According to r²SCAN+rVV10, Th4GeAsS2 [P2/m, monoclinic] has a magnitude of CQ(As) of 6.30 MHz and a highest ν_NQR(As) of 3.44 MHz.
According to r²SCAN+rVV10, CsKSiSe2S [C2/m, monoclinic] has a magnitude of CQ(K) of 1.21 MHz, a highest ν_NQR(K) of 0.625 MHz, an electric field gradient Vzz at Si of -2.88 ×10²¹ V/m², an EFG asymmetry (Si) of 0.84, an electric field gradient Vzz at S of -12.1 ×10²¹ V/m² and an EFG asymmetry (S) of 0.58.
According to r2SCAN meta-GGA, BaRu(BO3)2 [R-3c, rhombohedral] has a magnitude of CQ(Ru) of 234 MHz, a highest ν_NQR(Ru) of 70.2 MHz, an electric field gradient Vzz at B of 2.67 ×10²¹ V/m², an EFG asymmetry (B) of 0.00, a magnitude of CQ(B) of 2.62 MHz and a highest ν_NQR(B) of 1.31 MHz.
According to r2SCAN meta-GGA, Mg2Pd2InGa [Pmc2_1, orthorhombic] has a magnitude of CQ(Ga) of 19.2 MHz and a highest ν_NQR(Ga) of 10.8 MHz.
At the r2SCAN meta-GGA level, KScW2O8 [C2/c, monoclinic] shows a magnitude of CQ(Sc) of 21.0 MHz, a highest ν_NQR(Sc) of 4.42 MHz, an electric field gradient Vzz at W of 23.2 ×10²¹ V/m² and an EFG asymmetry (W) of 0.71.
At the r²SCAN+rVV10 level, TlAgTcBr6 [P312, trigonal] shows a magnitude of CQ(Tc) of 0.682 MHz, a highest ν_NQR(Tc) of 0.112 MHz, an electric field gradient Vzz at Br of 31.1 ×10²¹ V/m², an EFG asymmetry (Br) of 0.40, a magnitude of CQ(Br) of 232 MHz and a highest ν_NQR(Br) of 119 MHz.
At the r2SCAN meta-GGA level, SrLa2Ag6 [P6/mmm] shows a magnitude of CQ(La) of 9.00 MHz, a highest ν_NQR(La) of 1.93 MHz, an electric field gradient Vzz at Ag of 9.92 ×10²¹ V/m² and an EFG asymmetry (Ag) of 0.43.
At the r2SCAN meta-GGA level, HgTi(AsO4)2 [C2/m, monoclinic] shows a magnitude of CQ(As) of 14.8 MHz and a highest ν_NQR(As) of 7.84 MHz.